Computed values

r2SCAN gives MgInMnCl6 (space group P312) a density ρ of 3.144 g/cm³, an average nearest-neighbour interatomic distance of 2.536 Å, an a of 6.418 Å, a c of 6.023 Å and an average distance from the Mn site to its 6 nearest neighbors of 2.509 Å.
PBEsol predicts that Al2TeS (space group P4/mmm, tetragonal) has a frequency of the lowest Γ-point optical mode (negative values denote imaginary frequencies) of -185.2 1/cm.
HSE06 gives Al3InAsSb3 (space group Amm2, orthorhombic) an absorption edge at α = 10 μm⁻¹ of 2.417 eV, a power reflection coefficient at 589 nm of 33.70 %, a refractive index at a wavelength of 589 nm of 3.759, an extinction coefficient at 589 nm of 0.166, a refractive index at a wavelength of 193 nm of 1.065 and an extinction coefficient at 193 nm of 2.569.
r2SCAN+D3(BJ) gives TaTe2 (space group Pa-3, cubic) a N(E) within ~0.4 eV of EF of 1.132 states/eV per atom and an energy difference ΔE with respect to the octahedral 1T phase of 394.8 meV/atom.